Simulation summary

Calculations on Hf-site Sr in monoclinic HfO$_{2}$ [P2$_{1}$/c, #14] (charge state -2) with r²SCAN (remark: such values missed their lab check) yield an initial-state O 1s core-level binding energy shift relative to pristine bulk for an atom 2.3 Å from the defect center (3rd highest value among 3 inequivalent site types at that distance) of -1.09 eV, an initial-state O 1s core-level binding energy shift relative to the pristine crystal for an atom 2.3 Å from the defect center (2nd highest value among 3 inequivalent site types at that distance) of -0.96 eV, an initial-state O 1s core-level binding-energy shift relative to the perfect crystal (single atom 2.3 Å from the defect center, highest value among 3 inequivalent sites at that distance) of -0.80 eV, a mean O 1s BE shift vs. defect-free bulk in the initial-state approximation (2 atoms 2.4 Å from the defect centre, lower-valued of 2 groups at this distance) of -0.86 eV, an O 1s BE(defective) − BE(pristine), initial state only, single atom, higher-valued of 2 kinds of site at 2.4 Å from the defect centre of -0.68 eV and an O 1s binding energy shift relative to defect-free bulk in the initial-state approximation (single atom 2.5 Å from the defect centre) of -0.82 eV.
With r²SCAN, we obtain for B on Ge's site in alpha-quartz GeO2 [P3121] (charge -1) (remark: such values missed their lab check) a mean O 1s BE shift vs. defect-free bulk in the initial-state approximation (2 atoms 1.5 Å from the defect centre, lower-valued of 2 groups at this distance) of -1.65 eV, an initial-state O 1s core-level binding energy shift relative to the pristine crystal, averaged over 2 atoms at 1.5 Å from the defect center (higher value of 2 inequivalent site types at that distance) of -1.59 eV, a Ge 2p ΔBE (initial state, defective minus perfect crystal, 4-atom average at 2.9 Å from the defect center) of -0.83 eV, an O 1s ΔBE (initial state, defective minus perfect crystal, 2-atom average at 3.3 Å from the defect center) of -0.73 eV, an O 1s binding energy shift relative to defect-free bulk in the initial-state approximation (single atom 3.4 Å from the defect centre) of -0.64 eV and an O 1s binding energy shift relative to defect-free bulk in the initial-state approximation (single atom 3.5 Å from the defect centre) of -0.63 eV.